DFT results

HSE06 ΔSCF on r²SCAN geometries gives a H interstitial in α-OSn (charge +1, atom: O with 1 H at 0.99 Å and 3 Sn at 2.24 to 2.34 Å, 1.0 Å from the defect) (remark: such values missed their lab check) an O 1s binding energy shift with respect to the pristine bulk of 1.60 eV.

r²SCAN ΔSCF predicts that an O atom (bonded to 2 Hf at 1.98 to 2.00 Å and 1 W at 2.12 Å; 2.2 Å into the amorphous HfO2 from the electrode's outer plane) in a stack of amorphous HfO2 between W(110) electrodes (remark: atoms' shifts narrowly missed their lab check; one small model of the interface; the stack has a lower, rebuilt form; the shift's zero is unsure by a few tenths of an eV) has an O 1s core-electron binding energy shift (ΔCEBE), zeroed at the mean for amorphous HfO2 lying 3 to 5.5 Å from the metal of 0.18 eV.